Computed values

an O vacancy with added H and F near the interface of amorphous SiO2 on amorphous InGaZnO4 (model 2), 3.2 Å into the amorphous InGaZnO4 from interface 1
functional: HSE06
remark: one site in one model; a nearby site is lower; a lower state of another sort isn't counted; a lower structure may be missing; not checked against measurements
passivation energy relative to H2 and F2 molecular reservoirs (negative = exothermic), EF at midgap of amorphous InGaZnO4: -5.13 eV
passivation reaction energy (negative if exothermic) from HF (Fermi level at mid-gap of amorphous InGaZnO4): -2.23 eV